First-principles data

Calculations on Si on Al's site in wurtzite AlN (P63mc) (charge 0, spin 1/2, about Cs symmetry, nucleus: Al with 4 N at 1.87 to 1.90 Å, 3.13 Å from the atom with the most spin, mean of 2 alike) with PBEsol on HSE06 geometries (remark: this charge is never the stable one; the isotropic part lacks core polarization) yield an isotropic ²⁷Al HFCC of 32.4 MHz and a ²⁷Al anisotropic hyperfine constant b (A∥ = a + 2b) of 1.18 MHz. With HISS, we obtain for a substitutional Pt impurity at the Ga site in IGZO (P2/m, No. 10) (ordered-cation model, N↑ − N↓ equivalent to 1 μB at q = 0 and 0 μB at q = -1) a generalized coordinate change ΔQ, charge states 0/-1 of 3.64 amu^½ Å and a largest atomic displacement between the 0 and -1 charge states of 0.37 Å. Calculations on a free-standing (001) film of 6 cation layers cut from monoclinic (P21/c) Hf0.5Zr0.5O2 (Hf and Zr in alternate planes, with 1 HCl taken up on each face per 27 Å² cell) with HSE06 on r²SCAN+rVV10 geometries (remark: not checked against measurements; sensitive to the arrangement of H) yield an absolute value of the vacuum-level discontinuity across the film of 0.70 eV and a shift in bulk-based ionization potential from the bare-slab value (averaged over both surfaces) of 0.14 eV. Calculations on gaseous AlHF2 (name: difluorohydridoaluminium) with ωB97X-D3(BJ) yield an interatomic distance d(Al-H) of 1.557 Å, an aluminum–fluorine distance (centre to ligand) of 1.645 Å, a F–Al–F interatomic angle of 118 degrees and an angle between the Al–F and Al–H bonds of 121 degrees. Calculations on the surface reaction RuCl(ads) → Ru(ads) + Cl(ads) on Ru(0001) with harmonic transition-state theory on r²SCAN+rVV10//rev-vdW-DF2 (remark: the same calculation in rev-vdW-DF2 missed its lab check on barriers) yield a log10(k_f/s⁻¹) at 200 °C of 8.2, a log10(k_f/s⁻¹) at 300 °C of 8.9, a log10(k_f/s⁻¹) at 400 °C of 9.4 and a log10 of the backward rate constant in site⁻¹ s⁻¹ at 300 °C and unit coverages of 7.9. Calculations on an unsupported (101) slab of rutile SnO2 (space group P42/mnm) containing 6 cation layers (each surface carrying 3 added HF per 27 Å²) with r²SCAN+rVV10 (remark: the same calculation in HSE06 missed its lab check; some molecules are loosely bound and turn easily; sensitive to the arrangement of H; the k-mesh can miss a band edge) yield a bulk-referenced ionization potential (average of the two surfaces) of 8.85 eV. With rev-vdW-DF2, we obtain for the reaction NH3* + F* → NH2* + HF* on Ir(111) precovered with 7.8 F per nm² (1.03 nm² cell) (remark: a lower path, on which other bonds change too, may exist) a d(N–H) at the transition state for the bond being cleaved of 2.04 Å, a d_TS(H-F), forming bond of 0.96 Å, a rigid-slab imaginary frequency at the first-order saddle point, given as a positive number of 210 cm⁻¹, a net Bader charge of the adsorbate at the transition state of -0.07 e and a zero-point vibrational energy correction to the forward reaction barrier of -0.12 eV. Calculations on an isolated pair of neutral Be and Hf atoms (lowest electronic state found, relative to the separate atoms) with scalar-relativistic Hartree-Fock (remark: not checked against measurements) yield a potential energy of interaction with the atoms 0.45 Å apart of 636.2 eV, a potential energy of interaction with the atoms 0.5 Å apart of 464.7 eV and a potential energy of interaction with the atoms 0.6 Å apart of 264.0 eV. Calculations on a Ga atom (bonded to 4 O; 3.41 Å from the defect) at an O vacancy (charge 0; the missing O was bonded to 1 In and 2 Ga; nearest metals Ga at 1.5 Å, Ga at 1.6 Å, In at 2.3 Å, Zn at 3.1 Å and Ga at 3.4 Å) in amorphous phase of In-Ga-Zn-O with 1:1:2 cation stoichiometry with r²SCAN (remark: such values missed their lab check; a learned potential made the glass) yield a ⁷¹Ga C_Q of -4.2 MHz and a η (EFG) of 0.81. Calculations on the reaction N-H* + Hf(OiPr)4 → N-Hf(OiPr)3* + iPrOH (Hf(OiPr)4 = tetraisopropoxohafnium) at a full inhibitor layer of acetylacetone (enol) (bound by Hacac + NH2* → C5H7O2* + NH3; 3.4 per nm²), less one molecule per cell, on amorphous Si3N4 with 4.3 NH2 and 4.3 NH per nm² (1.16 nm² cell, gas at 10 Pa) with transition-state theory on ωB97M-V//r²SCAN+rVV10 (remark: not checked against measurements; crowded by its periodic images; from a constrained structure, not a true saddle; its edge-sharing tetrahedra may be unusually reactive; one patch of a glass that a learned potential made; the slab has a lower form; with estimated vibrations) yield a log10 of the site-normalized net reaction rate in s⁻¹ at 150 °C, with competing channels neglected of -18.8, a log10 of the site-normalized net reaction rate in s⁻¹ at 250 °C, with competing channels neglected of -16.4 and a log10 of the site-normalized net reaction rate in s⁻¹ at 350 °C, with competing channels neglected of -14.8. Calculations on Ru(EtCp)2 adsorbed on amorphous HfO2 with 6.7 OH per nm² (intact molecule, surface coverage 0.84 nm^-2) with ωB97M-V//r²SCAN+rVV10 (remark: not checked against measurements; one small patch, and a learned potential made the glass) yield an adsorption energy E_ads (negative = exothermic) of -1.52 eV. Calculations on a C atom (in C9H22N3, which has no bond to the surface; bonded to H, N and 2 C; one of 2 alike) of reacted N,N'-diisopropyl-N'',N''-dimethylguanidine (turned into C9H22N3 (with H from the slab, with no bond to the surface)) on silanol-terminated SiO2 (α-cristobalite, (101) face) with 4.9 single ≡Si–OH sites per nm² (coverage = 0.61/nm2) with r²SCAN+rVV10 (remark: other products may be lower) yield a length of the C–H bond of 1.10 Å, a length of the C–N bond of 1.47 Å, a smallest bonded C–C distance of 1.52 Å, a maximum C–C bond length of 1.53 Å and a height h above the top non-H atom of the adsorbate-free slab of 2.2 Å.